Calculated properties

When the point defect Te_O in monoclinic HfO₂ [P2₁/c] (on the O site with 4 Hf neighbours at a mean 2.20 Å, net spin 1 μB at charge +5 and 0 μB at charge +4, in a metastable form at charge +5) is calculated with r2SCAN (remark: it has rearranged away from the named sites; one charge is never the lowest (negative U); an unsure charge correction; such values missed their lab check), the Franck–Condon relaxation energy in charge state +5 after a vertical transition from charge state +4 is 0.77 eV, the Huang–Rhys factor S for relaxation in charge state +5 from the geometry of charge state +4 is 26, the effective phonon frequency ħΩ for charge state +5 in the +5/+4 configuration coordinate diagram is 22 meV, the Franck–Condon relaxation energy in charge state +4 after a vertical transition from charge state +5 is 0.98 eV, the Huang–Rhys factor S for relaxation in charge state +4 from the geometry of charge state +5 is 33 and the effective phonon frequency ħΩ for charge state +4 in the +5/+4 configuration coordinate diagram is 23 meV.
When the point defect S_N in beta-Si₃N₄ (on the N site with 3 Si neighbours at a mean 1.73 Å, net spin 1 μB at charge 0 and 0 μB at charge -1) is calculated with HISS (remark: one charge is never the lowest (negative U); such values missed their lab check), the Franck–Condon relaxation energy in charge state 0 after a vertical transition from charge state -1 is 1.36 eV, the Huang–Rhys factor S for relaxation in charge state 0 from the geometry of charge state -1 is 29, the effective phonon frequency ħΩ for charge state 0 in the 0/-1 configuration coordinate diagram is 43 meV, the Franck–Condon relaxation energy in charge state -1 after a vertical transition from charge state 0 is 1.47 eV, the Huang–Rhys factor S for relaxation in charge state -1 from the geometry of charge state 0 is 28 and the effective phonon frequency ħΩ for charge state -1 in the 0/-1 configuration coordinate diagram is 48 meV.
When the point defect Vac_O in beta-Ga₂O₃ (on the O site with 3 Ga neighbours at a mean 1.91 Å, net spin 0 μB at charge +2 and 1 μB at charge +1, in a metastable form at charge +2) is calculated with r2SCAN (remark: one charge is never the lowest (negative U); from an extrapolated curve; such values missed their lab check), the Franck–Condon relaxation energy in charge state +1 after a vertical transition from charge state +2 is 2.12 eV.
When Cu on Si's site in 4H-SiC [P63mc] (on the hexagonal site of Si, net spin 3 μB at charge 0 and 2 μB at charge -1) is calculated with DD-r²SCAN (remark: such values missed their lab check), the Franck–Condon relaxation energy in charge state 0 after a vertical transition from charge state -1 is 0.27 eV, the Huang–Rhys factor S for relaxation in charge state 0 from the geometry of charge state -1 is 4.5, the effective phonon frequency ħΩ for charge state 0 in the 0/-1 configuration coordinate diagram is 49 meV, the Franck–Condon relaxation energy in charge state -1 after a vertical transition from charge state 0 is 0.28 eV, the Huang–Rhys factor S for relaxation in charge state -1 from the geometry of charge state 0 is 4.4 and the effective phonon frequency ħΩ for charge state -1 in the 0/-1 configuration coordinate diagram is 51 meV.